Computed values

crystal & system & theory & remark & electron affinity χ [eV] \\
\hline
ordered SnSe$_{0.5}$Te$_{0.5}$ & free-standing 2D crystal & DFT (PBEsol) & - & 3.5 \\
ordered CdSe$_{0.75}$Te$_{0.25}$ & free-standing 2D crystal & HSEsol & doubtful & 4.6 \\
In$_{3}$Ga$_{3}$Se$_{4}$Te$_{2}$ & free-standing 2D crystal & DFT (r2SCAN) & doubtful & 4.1 \\
ordered W$_{0.5}$Mo$_{0.5}$O$_{3}$ & free-standing 2D crystal, -1% biaxial strain in its plane & PBE0@PBE & doubtful & 6.8 \\
ordered As$_{2}$S$_{1.5}$Te$_{1.5}$ & free-standing 2D crystal, +1.5% biaxial strain in its plane & DFT (LDA) & doubtful & 5.1 \\
Bi$_{2}$O$_{2}$ClBr & free-standing 2D crystal, +2% biaxial strain in its plane & DFT (LDA) & - & 5.1 \\
Sn2PtS6 & sheet & hybrid DFT (HSE06) & - & 4.6 \\
ZrSe$_{3}$ & free-standing 2D crystal, +1.2% biaxial strain in its plane & DFT (PBEsol) & - & 4.9 \\
ordered PbSe$_{0.5}$Te$_{0.5}$ & free-standing 2D crystal & HSE12 & - & 3.2 \\
ZnCl2 & sheet, +0.75% biaxial strain in its plane & PBEsol+U & - & 2.9 \\
ZrNI & free-standing 2D crystal, on the lattice of UNI & hybrid DFT (HSE06) & - & 4.0 \\
ordered GeSe$_{0.5}$Te$_{0.5}$ & free-standing 2D crystal, -1.5% biaxial strain in its plane & DFT (LDA) & doubtful & 3.7 \\
W2MoS6 & sheet & hybrid DFT (HSE06) & - & 4.1 \\
SnS2 & sheet & rev-vdW-DF2 & - & 5.4 \\
TiS$_{2}$ & free-standing 2D crystal & rSCAN & - & 5.8 \\
ordered TiSe$_{0.75}$Te$_{1.25}$ & free-standing 2D crystal, on the lattice of Zr4Se3Te5 & DFT (r2SCAN) & doubtful & 5.0 \\
TlF & free-standing 2D crystal & rVV10 & - & 2.5 \\
WS$_{2}$ & free-standing 2D crystal & DFT (r2SCAN) & - & 4.0 \\
ScAlCl$_{6}$ & free-standing 2D crystal & hybrid DFT (HSE06) & - & 3.6 \\
ScGeBiTe$_{4}$ & free-standing 2D crystal, +3% biaxial strain in its plane & DFT (r2SCAN) & doubtful & 5.2 \\
InGa$_{2}$TeSe$_{2}$ & free-standing 2D crystal & WC & doubtful & 4.0 \\
NbSe$_{2}$Cl$_{2}$ & free-standing 2D crystal, -1% uniaxial strain in its plane, at right angles to a shortest lattice vector & DFT (LDA) & - & 4.3 \\
ordered HfS$_{1.5}$Se$_{0.5}$ & free-standing 2D crystal & DFT (LDA) & - & 5.4 \\
GaB3N2P2 & sheet, +2% uniaxial strain in its plane, at right angles to a shortest lattice vector & DFT (r2SCAN) & doubtful & 3.4 \\